Calculations on LaCH in C2/m with r²SCAN yield a reflectance dip wavelength of 440 nm and a dip reflectance of 9 %.

Calculations on Zn<sub>2</sub>Pt<sub>2</sub>Sr in I4/mmm with r²SCAN yield a formation energy per atom of -0.7 eV/atom.

With r²SCAN, we obtain for CuPd<sub>6</sub>Y in P4/mmm an Y 4d PDOS at E<sub>F</sub> (states/eV/Y atom) of 0.30, a Pd 4d PDOS at E<sub>F</sub> (states/eV/Pd atom) of 0.94 and a Cu 3d PDOS at E<sub>F</sub> (states/eV/Cu atom) of 0.25.

Calculations on PaTl<sub>2</sub>KF<sub>8</sub> in I-4m2 with r²SCAN yield a density of states effective mass for electrons of 45 m0, an effective density of states for electrons at T = 300 K of 7.5e+21 per cm³, a spacing of the two lowest CBs of 0.00 eV, an effective mass of holes of 4.7 m0, an effective hole mass for density of states calculations of 7.4 m0 and a N<sub>v</sub> at 300 K of 5e+20 per cm³.

With r2SCAN+rVV10, we obtain for Mg2Al2Se4S in P-3m1 an elastic modulus c<sub>11</sub> of 105 GPa, an elastic modulus c<sub>12</sub> of 36.9 GPa, an elastic modulus c<sub>13</sub> of 14.5 GPa, an elastic modulus c<sub>33</sub> of 54.8 GPa, an elastic modulus c<sub>44</sub> of 13.1 GPa and an elastic modulus c<sub>14</sub> of 2.4 GPa.

With r²SCAN, we obtain for AlTaB<sub>4</sub> in P6/mmm an interband imaginary permittivity ε″ at 0.5 eV of 14, an interband imaginary permittivity ε″ at 0.75 eV of 17, an interband imaginary permittivity ε″ at 1 eV of 23, an interband imaginary permittivity ε″ at 1.25 eV of 26, an interband imaginary permittivity ε″ at 1.5 eV of 23 and an interband imaginary permittivity ε″ at 2 eV of 22.

Calculations on CrDy<sub>6</sub>Si<sub>2</sub>S<sub>14</sub> in P1 with r2SCAN shifted to the HSE06 gap yield a n (λ = 589 nm, E at 44° to c) of 2.56, a refractive index at 589 nm for light polarized at 19° to b of 2.61 and an index of refraction at 589 nm along a principal axis tilted 30° from a of 2.69.

With r2SCAN+rVV10, we obtain for C<sub>6</sub>H<sub>8</sub>N<sub>2</sub>O<sub>4</sub>S in P2<sub>1</sub>/m a density of states effective mass for electrons of 6.9 m0, an effective density of states for electrons at T = 300 K of 4.5e+20 per cm³, a spacing of the two lowest CBs of 0.00 eV, an effective mass of holes of 11 m0, an effective hole mass for density of states calculations of 8.9 m0 and a N<sub>v</sub> at 300 K of 6.7e+20 per cm³.

With r²SCAN, we obtain for Ni5Si2 in Cccm a 3d orbital population per Ni atom (occupied states) of 8.9, an occupied Ni 3d band center relative to the Fermi level of -2.20 eV, a 3p orbital population per Si atom (occupied states) of 3.1 and an occupied Si 3p band center relative to the Fermi level of -4.94 eV.

Calculations on Ag<sub>8</sub>Pd<sub>4</sub>Sr in I4/mmm with r²SCAN yield a principal EFG component V<sub>zz</sub> at the Sr site of 1.25 ×10²¹ V/m², an EFG asymmetry (Sr) of 0.00, a magnitude of C<sub>Q</sub>(Sr) of 9.23 MHz, a highest zero-field quadrupole resonance frequency of the Sr nuclei of 1.54 MHz, a principal EFG component V<sub>zz</sub> at the Pd site of -5.32 ×10²¹ V/m² and an EFG asymmetry (Pd) of 0.85.

In the lab, CoCa2Si2O7 (P-421m) shows a refractive index of 1.6764 (at 589 nm, greatest principal value). With r2SCAN+U shifted to the HSE06 gap, we obtain for Co-åkermanite (CoCa<sub>2</sub>Si<sub>2</sub>O<sub>7</sub>) a static refractive index n(0) of 1.69, an ε<sub>∞</sub> of 2.86, an index of refraction n for 589 nm light of 1.71, a long-wavelength birefringence of 0.001, a birefringence at 589 nm of 0.003 and an Abbe no. of 53.

Calculations on AgCuLaSi<sub>2</sub> in I-4m2 with r²SCAN (remark: metallic, and in good metals electrons carry most of the heat) yield a ratio of bulk modulus to shear modulus of 1.64, a speed of longitudinal sound waves of 5.37 km/s, a shear-wave speed c<sub>s</sub> of 3.12 km/s, an average elastic wave velocity v<sub>m</sub> of 3.46 km/s, a T<sub>Debye</sub> of 390 K and an amorphous limit of the lattice thermal conductivity of 0.92 W/m-K.